First-principles data

Q: What does LDA give for MnFe3Al2 (space group Cmmm, no. 65)?
A: The net magnetic moment μ is 0.25 Bohr magnetons per atom.